Calculated properties

According to hybrid DFT (HSE06), a gold substitutional on magnesium in double perovskite MgLa2GeO6 (1 in 7) has a computed largest energy gap near the Fermi level of 2.780 eV, a computed HOMO-LUMO gap of 1.286 eV, a cell spin magnetic moment of 1 Bohr magnetons and a highest spin moment of any atom of 0.547 Bohr magnetons.

According to r2SCAN0, a selenium substitutional on phosphorus in Al4PAsSb2 in Amm2 (1 in 4) has a computed largest energy gap near the Fermi level of 1.288 eV and a computed HOMO-LUMO gap of 0.000 eV.

At the hybrid DFT (HSE06) level, a chromium substitutional on aluminum in AlSb (1 in 16) (remark: doubtful: the step to a band edge, which was taken from another method's bands, may not hold here) shows a computed largest energy gap near the Fermi level of 0.773 eV. As measured, undoped AlSb (F-43m) has a band gap of 1.6 eV (300 K).

According to r2SCAN+SOC, Ge3P4 in P-43m has a computed largest energy gap near the Fermi level of 0.403 eV and a computed HOMO-LUMO gap of 0.403 eV.

According to DFT (r2SCAN), Cd5HgSbSe5 in R3 (far pair) has a computed largest energy gap near the Fermi level of 0.415 eV and a computed HOMO-LUMO gap of 0.000 eV.

According to r2SCANh, a vanadium substitutional on chromium in K2Cr2O7 in C2/c (1 in 8) has a computed largest energy gap near the Fermi level of 2.337 eV, a computed HOMO-LUMO gap of 2.337 eV, a cell spin magnetic moment of 1 Bohr magnetons and a highest spin moment of any atom of 0.723 Bohr magnetons.

At the N12 level, Li substituting for Na (site 1 of 2) in Na2MnSiO4 in Pc (1 in 8) shows a computed largest energy gap near the Fermi level of 1.779 eV and a computed HOMO-LUMO gap of 1.779 eV.

According to DFT (r2SCAN), a neutral As vacancy (site 2 of 2) in Hg2AsCl2 in C2/m (40-atom cell) (remark: doubtful: the moment doesn't fit the electron count, so bands are partly filled on this k-mesh) has a computed largest energy gap near the Fermi level of 1.046 eV and a computed HOMO-LUMO gap of 0.000 eV.